Computed values

Formula, Space group, System, Functional, Remark, Result, experiment
Gd3ZrO, P-4m2, -, r2SCAN, -, magnetic moment per atom 0.00 μB/atom, -
Be3Zn3S4Te2, P3m1, "+1.5% biaxial strain in the (0001) plane, other dimensions held", r2SCANh, -, theoretical band gap Eg 2.37 eV, -
RbCrSe2, R-3m, spins up-up-down-down, PBEsol, -, average nearest-neighbour interatomic distance 2.747 angstrom, -
ordered Hf0.2Ti0.8S2, P-3m1, -, HSE06+D3(BJ), doubtful: it includes the strain energy of another functional's geometry, formation energy -1.59 eV per atom, -
Al6Se5S, P3m1, -, r2SCAN+D4, -, directional harmonic mean hole mass ⟨1/mh*⟩⁻¹ 0.551 mₑ, -
BeCu2GeS4, I-4, -1.5% biaxial strain in the (001) plane, PET-OMat-S+D3(BJ) (machine-learned potential), -, V/N 16.6 Å3/atom, -
Pt2NiCu9, Cmmm, -, EAM (force field), -, bulk modulus K 154 GPa, -
Ba2Pt3CuSn4, P-4m2, +4.5% uniaxial strain along [001], HSE06, -, theoretical band gap Eg 0.00 eV, -
K2PtC6N6, P-31m, -, r2SCAN, -, Debye temperature (elastic) 161.4 K, -
Ti2Al2C3, C2/m, +4.5% shear strain between [001] and [010], r2SCAN, -, average nearest-neighbour interatomic distance 2.034 angstrom; shortest center-to-vertex distance in the Ti coordination polyhedron 2.072 angstrom; largest Ti–ligand distance in the first coordination shell 2.238 angstrom, -
Co2B, I4/mcm, spins alternating (001) planes, PBEsol+SOC, -, magnetic moment per atom 0.00 μB/atom, Co2B (I4/mcm): saturation moment per atom 0.507 μB (printed per 3d atom)
Zn3Pb5Se4Te4, Cm, on the lattice of Zn3Hg5Se4Te4, HSE12, -, theoretical minimum vertical band gap 1.096 eV; median optical transition energy E_med 3.405 eV, -